DFT results

SevenNet-0 (machine-learned potential) gives MgScTiS4 (Imma) a Voigt–Reuss–Hill shear modulus of 20.56 GPa, a Hill Young's modulus EH of 56.02 GPa and a Poisson's ratio (Voigt–Reuss–Hill average) of 0.362.